| crystal | symmetry | system | theory | remark | theoretical energy gap [eV] | observed |
|---|---|---|---|---|---|---|
| AsGa₂Sb | P3m1 | - | HSEsol | doubtful: the step to a band edge, which was taken from another method's bands, may not hold here | 0.00 | GaAs0.5Sb0.5 (alloy, F-43m): band gap 0.81 eV |
| ZrVS4 | P-6m2 | +1% biaxial strain in the (0001) plane | HSE03 | - | 0.00 | - |
| GaN₂Y | P3m1 | (0001)-plane biaxial strain: +1.2% | HSE06 hybrid DFT | - | 1.88 | - |
| cubic sodium niobate | - | - | HSE06 hybrid DFT | - | 2.99 | band gap 3.29 eV (cubic perovskite) |
| HfAuTeSe | R3m | at 8 GPa | revTPSS | - | 0.00 | - |
| GeO₂Sn | Cmc2₁ | - | r2SCAN+rVV10 | - | 1.77 | - |
| Cd8S7Se | P3m1 | +3% uniaxial strain along [1-100] | DFT-LDA | - | 0.49 | - |
| O₂Rb₂Sn | P2₁2₁2₁ | (001)-plane biaxial strain: -1.5% | PBE0@PBE | - | 3.84 | - |